{"compound": "monoclinic arsenic(III) selenide", "space_group": "C2/m", "system": "Hᵢ", "method": "r²SCAN+rVV10", "shortest H–Se separation, defect charge +1 [angstrom]": 1.49, "shortest H–Se separation, defect charge -1 [angstrom]": 1.48}